Task: estimate the DFT (LDA) result for InAuSb2 [#115].
Answer: enthalpy of formation 0.19 eV per atom